Computed values

compound  space group  theory  remark  computed bandgap energy [eV]
YbPd3Pt2  Cmmm  DFT (r2SCAN)  4f levels left out  0.00